Q: What does PBE0-D3(BJ)/SMD//B3LYP-D4 give for the cleavage of the Si–Si bond in the Si cluster model Si(OH)3-SiH3 by HF in water (1 further explicit water, etchant at 1 mol/L, associative path) (remark: this method missed its lab check)?
A: The Gibbs free energy of activation ΔG‡ at 25 °C for the greatest climb from the reactants or any previously reached minimum is 99.6 kJ mol⁻¹ and the log₁₀(k_TST/s⁻¹) per bond (25 °C, [etchant] = 1 M) is -4.7.

Q: What does rev-vdW-DF2 give for H adatom on the Rh(111) surface with an initial H areal density of 6.0 nm⁻² (simulation cell of 1.01 nm² in the surface plane)?
A: The net charge of the adsorbed species by Bader analysis is -0.15 e, the Δφ on adsorption is 0.00 eV and the largest harmonic frequency of the adsorbed species is 1133 cm⁻¹.

Task: estimate the HSE06-D3(BJ)//r2SCAN+rVV10 result for the reaction [C2H3O2]* + Ru(EtCp)(NC4H4) → EtCp* + [C2H3O2]Ru(NC4H4) (Ru(EtCp)(NC4H4) = (ethylcyclopentadienyl)(pyrrolyl)ruthenium) at a full inhibitor layer of acetic acid (bound by AcOH + OH* → C2H3O2* + H2O; 3.4 per nm²) on a-SiO2 (4.1 OH/nm²) (lateral cell area: 1.45 nm²) (remark: not checked against measurements; a higher saddle may lie on the way; from a constrained structure, not a true saddle; one patch of a glass that a learned potential made; the slab has a lower form).
Answer: saddle-point energy relative to the isolated reactants 2.14 eV and activation energy from the adsorbed state 2.91 eV

Task: estimate the rev-vdW-DF2//r2SCAN+rVV10 result for the reaction In(HCOO)* + F* + HCOOH(g) → In(HCOO)2* + HF(g) at a top In atom (originally bonded to 3 O and 3 F) on F-covered bixbyite In2O3(111) with 3.4 F atoms per nm² (lateral cell area of 1.78 nm²) (remark: not checked against measurements; a state may be metastable).
Answer: reaction energy of the ligand uptake step 0.11 eV

Task: estimate the LC-ωPBE-D3(BJ)/SMD//B3LYP-D4 result for Si–Ge bond oxidation by peracetic acid in water (SiH2(OH)–Ge(GeH3)3 cluster model of SiGe) (microsolvated by 3 additional H2O, c(etchant) = 1 mol/L, oxidation in multiple steps) (remark: this method missed its lab check).
Answer: ΔG of the reactant complex vs. separated reactants (25 °C) 15.2 kJ mol⁻¹, ΔG(INT1, adduct) at 25 °C relative to separated reactants 63.4 kJ mol⁻¹, ΔG of the second intermediate vs. separated reactants (adduct, 25 °C) 30.9 kJ mol⁻¹, Gibbs energy of the third transition state relative to the separated reactants (Si-O forms, Ge-O forms, Si-Ge breaks and O-O breaks, 25 °C) 93.3 kJ/mol and relative Gibbs energy of the post-reaction complex (25 °C, separated reactants as zero) -425.6 kJ mol⁻¹

Task: estimate the ωB97M-V//ωB97X-D3(BJ) result for gaseous Mo(acac)2⁻ (quartet, rearranged, anion of: bis(acetylacetonato)molybdenum) (remark: the doublet is spin-contaminated, so the true gap may differ much; a ground state's spin is unsure).
Answer: E_el(doublet) − E_el(quartet) 0.11 eV

Task: estimate the ωB97M-V/C-PCM//B3LYP-D4 result for the aqueous cleavage of the Si-Si bond of SiH3-SiH3 (a cluster model of silicon) by OH⁻ with N(CH3)4⁺ (1 M pre-complexed etchant, +3 explicit H2O, associative route) (remark: this method missed its lab check).
Answer: Gibbs free energy of activation ΔG‡ at 25 °C for the greatest climb from the reactants or any previously reached minimum 36.5 kJ mol⁻¹ and log10 of the pseudo-first-order Eyring rate constant per bond in s⁻¹ at 25 °C and 1 mol/L preassociated etchant 6.4

Q: What does one-shot HSE06 on r2SCAN+rVV10 orbitals and geometries give for a free-standing (101) film of 5 cation layers cut from tetragonal (P42/nmc) ZrO2 (indexed on a 3.6 × 3.6 × 5.2 Å cell, with 1 HCl taken up on each face per 45 Å² cell) (remark: not checked against measurements; sensitive to the arrangement of H)?
A: The ionization potential change ΔI compared with the bare slab (bulk valence band top to vacuum level, both faces averaged) is 0.56 eV.

Task: estimate the HSE06 result for hydrogen interstitial close to the amorphous Al2O3/amorphous SiO2 interface (host a-SiO2, depth from interface 2: 3.6 Å, bonded neighbors: 1 O at q = +1, 1 Si at q = -1) (remark: one site in one model; a metastable level; a lower state of another sort isn't counted; this method missed its lab check; includes rebonding).
Answer: energy of the vertical -1 → 0 charge transition level measured from the valence band edge of amorphous Al2O3 0.81 eV, E(q = 0, geometry of q = -1) − E(q = 0, relaxed geometry) 2.45 eV and ΔQ (0/-1) 7.5 amu^½ Å

Task: estimate the PBE0-D3(BJ)//ωB97X-D3(BJ) result for the gas-phase insertion reaction of SiH2 with WOF4 giving WO(SiH2F)F3 (remark: the same calculation in ωB97M-V missed its lab check on transition metals' reaction enthalpies).
Answer: enthalpy of reaction at 298 K -232.1 kJ mol⁻¹

Q: What does ωB97X-D3(BJ) give for gaseous SnMe3(NH2) (name: amidotrimethyltin)?
A: The Hirshfeld charge of the tin atom is 0.56 e, the Hirshfeld charge q of the least positively charged methyl ligand is -0.13 e, the most positive net charge on a single CH3 ligand from Hirshfeld population analysis is -0.11 e and the Hirshfeld partial charge on the amido ligand is -0.21 e.

Q: What does RPBE give for the coincidence interface of Rh(111) with Ti-terminated TiN(111) (periodic interface cell with 16:13 surface cells, 13.9° between the lattices, TiN strain -0.4% × -0.4%) (remark: the same calculation in r2SCAN missed its lab check; an idealized interface; its electronic or magnetic state is unsure)?
A: The adhesion work is 4.72 J m⁻².

Task: estimate the rev-vdW-DF2 result for WCl5 adsorbed on Si-terminated tetragonal WSi2(112).
Answer: zero-point energy change on adsorption (ΔZPE) 0.02 eV, net charge of the adsorbed species by Bader analysis -1.67 e, adsorption-induced work function change at a coverage of one adsorbate per 1.24 nm² 0.81 eV and largest harmonic frequency of the adsorbed species 319 cm⁻¹

Task: estimate the HSE06-D3(BJ)//r2SCAN+rVV10 result for the reaction OH* + ethanedithiol → C2H5S2* + H2O (ethanedithiol = 1,2-ethanedithiol) on a-Al2O3 (7.2 OH/nm²) (lateral cell area: 1.11 nm²) (remark: not checked against measurements; one patch of a glass that a learned potential made; the slab has a lower form).
Answer: ΔE_r for forming the adsorbed products from the non-interacting reactants -0.87 eV, energy of the separated products relative to the separated reactants -0.39 eV and energy required to desorb the gaseous product 0.48 eV

Q: What does PBEsol give for diffusion of the Mo vacancy along the coincidence interface of tetragonal MoSi2(110) with Ru(0001) (coincidence lattice with 7:19 surface cells, θ = 4.2°, ε(Ru) = 1.6%, 1.3%) (remark: the same calculation in r2SCAN missed its lab check; an idealized interface)?
A: The segregation energy referenced to the identical defect in bulk MoSi2 (negative values favor segregation) is -1.53 eV.

Task: estimate the rev-vdW-DF2 result for the reaction RuCp2* → Ru(cyclo[CCHCHCHCH])(Cp)* + H* on Al-terminated RuAl(100) precovered with 22.3 Ru per nm² (simulation cell of 1.61 nm² in the surface plane) (remark: this method missed its lab check on clean surfaces' barriers; the barrier may be far too high, as the path may not begin at the reactant's lowest pose; the program warned about an electronic state; the search may have missed a lower arrangement of the layer; it binds differently on the clean surface).
Answer: transition-state destabilisation relative to the clean surface, both energies referenced to the gas (positive = less stable) -4.96 eV

Task: estimate the r²SCAN result for the boron vacancy in h-BN (P63/mmc) (-3 charge state, lattice parameters fixed at experimental values) (remark: such values missed their lab check).
Answer: N 1s binding energy shift relative to defect-free bulk in the initial-state approximation (single atom 1.8 Å from the defect centre) -3.64 eV, ΔE_B(N 1s) relative to the perfect crystal (initial state, mean of 2 atoms 1.9 Å from the defect centre) -3.83 eV, nitrogen 1s initial-state core-level shift (CLS) in binding energy with respect to the pristine crystal, for the one atom with the lower value among 2 inequivalent types 2.8 Å from the center of the defect -3.69 eV, mean N 1s BE shift vs. defect-free bulk in the initial-state approximation (2 atoms 2.8 Å from the defect centre, higher-valued of 2 groups at this distance) -2.18 eV, N 1s binding energy shift relative to defect-free bulk in the initial-state approximation (single atom 2.9 Å from the defect centre) -2.65 eV and mean N 1s BE shift vs. defect-free bulk in the initial-state approximation (2 atoms 3.9 Å from the defect centre, lower-valued of 2 groups at this distance) -2.85 eV

Q: What does HSE06 give for a gold substitutional neighboring the fluorine interstitial in Si (charge +1, spin 1/2, about Cs symmetry, nucleus: Si with 3 Si at 2.34 Å and 1 Au at 2.46 Å, with the most spin)?
A: The net spin within the atom's Voronoi cell is 0.296 electrons, the l = 0 projected spin population in the atom's PAW sphere is 0.012 electrons and the integrated p spin density inside the atomic PAW sphere is 0.118 electrons.

Q: What does rev-vdW-DF2 give for the dissociation of adsorbed Mo(NH3)F6 into adsorbed Mo(NH2)F6 and H on Mo/N-terminated β-Mo2N(001) (remark: this method puts whole depositions too far uphill)?
A: The ΔE_rxn (species adsorbed separately) is 0.19 eV.

Task: estimate the rev-vdW-DF2 result for the reaction H2* + Cl* → HCl* + H* on Ru(0001) precovered with 6.9 Cl per nm² (1.02 nm² cell) (remark: this method missed its lab check on clean surfaces' barriers; an adsorbed state may be short-lived).
Answer: reverse barrier referenced to the products adsorbed separately 0.84 eV

Task: estimate the B2GP-PLYP-D3(BJ)//ωB97X-D3(BJ) result for the gas-phase dissociative ionization e⁻ + La(SMe)3 → La(SMe)2 + SMe⁺ + 2 e⁻ (remark: not checked against measurements).
Answer: E_th (thermochemical, 0 K) 13.03 eV

Task: estimate the r2SCAN on r2SCAN+rVV10 geometries result for a free-standing (100) film of 5 cation layers cut from body-centred tetragonal (P42/mnm) ZnO (Miller indices referred to a 5.5 × 5.5 × 3.3 Å cell, clean surface) (remark: not checked against measurements).
Answer: E_surf (mean of both faces) 0.77 J m⁻², ΔE vs. bulk WZ (P63mc) 236.9 meV per cation, energy of the crystal that it was cut from relative to the bulk wurtzite (P63mc) phase 65.5 meV per cation and absolute value of the vacuum-level discontinuity across the film 0.00 eV

Task: estimate the r²SCAN result for the Σ5 (110)/(7-10)[001] asymmetric tilt grain boundary in bcc Nb (remark: not checked against measurements).
Answer: ideal work of cleavage of the bulk crystal on the GB planes 4.70 J m⁻²

Task: estimate the PBE0-D3(BJ)/SMD//B3LYP-D4 result for the aqueous cleavage of the Si-N bond of SiF2-NH in the ring SiF2NH(SiH2NH)2 (a cluster model of silicon nitride) by F⁻ (3 further explicit waters, etchant at 1 mol/L, associative path) (remark: this method missed its lab check).
Answer: ΔG of the reactant complex vs. separated reactants (25 °C) 26.9 kJ mol⁻¹, G(TS1) − G(separated reactants) for Si–O bond formation with H transfer at 25 °C 76.6 kJ mol⁻¹, ΔG(INT1, adduct) at 25 °C relative to separated reactants 34.0 kJ mol⁻¹, TS2 free energy vs. free reactants (2 H transfers, 25 °C) 50.0 kJ mol⁻¹, ΔG of the second intermediate vs. separated reactants (adduct, 25 °C) 7.5 kJ mol⁻¹ and free energy of the Si–F bond-forming transition state TS3 relative to the isolated reactants at 25 °C 60.2 kJ mol⁻¹

Q: What does ωB97X-D3(BJ) give for gaseous Pt(allyl)2 (name: bis(allyl)platinum)?
A: The E_ZPE is 3.896 eV.

Q: What does r2SCAN+rVV10 give for pseudomorphic Os on Re(0001) (1 monolayer)?
A: The electronic work function (EWF) is 4.92 eV, the shortest adlayer–Re(substrate) interatomic distance, first adlayer is 2.59 Å, the Bader charge per atom in the first layer is -0.24 e, the unsigned Hirshfeld spin moment per atom in the outermost layer is 0.00 μ_B and the surface d-band center vs. E_F, top layer is -1.61 eV.

Q: What does PBE0-D3(BJ)//ωB97X-D3(BJ) give for electron-impact cracking of SiH2ClI gas to SiH2Cl⁺ + I + 2e⁻ (remark: not checked against measurements)?
A: The E_th (thermochemical, 0 K) is 11.11 eV.

Task: estimate the B2GP-PLYP-D3(BJ)//ωB97X-D3(BJ) result for the gas-phase dissociative electron attachment e⁻ + SiMe2(SH) → SiMe(SH)⁻ + CH3 (remark: not checked against measurements).
Answer: E_th (thermochemical, 0 K) 1.69 eV

Q: What does HSE06 give for interstitial Cl in amorphous Ga-Zn oxide (Ga:Zn = 1:5) (at a site where it rests at charge -1 as a chloride ion, with Cl bonded to Zn at 2.33 Å, Zn at 2.59 Å, Fermi level at the conduction band minimum, against ½Cl2) (remark: a learned potential made the glass; not checked against measurements; one site in one model)?
A: The energy of formation for charge state -1 is -1.57 eV.

Q: What does PBE0-D3(BJ)//ωB97X-D3(BJ) give for electron-impact cracking of RhH(PF3)4 gas to Rh(PF3)4⁺ + H + 2e⁻ (remark: not checked against measurements)?
A: The E_th (thermochemical, 0 K) is 9.98 eV.

Task: estimate the rev-vdW-DF2 result for the band of the in-plane vibration of H bonded to three Co (the lower in wavenumber of 2 such; one mode per cell) at the reacting site after the step EtSH → SEt* + H* (EtSH dissociates at a bond to H) on bare Co(0001) (0.8 nm² cell) (remark: not checked against measurements; the product may have lower forms).
Answer: infrared intensity I_⊥ (per cell, field perpendicular to the surface plane) 0.0 km/mol

Task: estimate the HISS result for an O vacancy near the interface of SiO2 on the polar faces of 4H-SiC (0.9 Å into the amorphous SiO2 from interface 1, the Si face, (0001), of 4H-SiC against SiO2) (remark: one site in one model; shallow levels aren't counted).
Answer: most stable defect charge state at the valence-band edge of 4H-SiC 2 e and equilibrium charge state at E_F = E_C in 4H-SiC 0.00 e